DFT (r2SCAN) predicts that RbKCa2Sb2 (P4mm) has a lowest optical phonon at the zone centre (negative if imaginary) of 48.15 cm⁻¹, a mean lattice thermal conductivity at 300 K of 1.101 W/(m K), a lattice thermal conductivity across the c axis at 300 K of 1.329 W/(m K), a lattice thermal conductivity along the c axis at 300 K of 0.644 W/(m K) and a mean lattice thermal conductivity at 300 K with a single isotope of each element of 1.116 W/(m K).